Computed values

## orthorhombic TiVB4 (space group Immm)
DFT (LDA) results
calculated VBM–CBM gap: 0.00 eV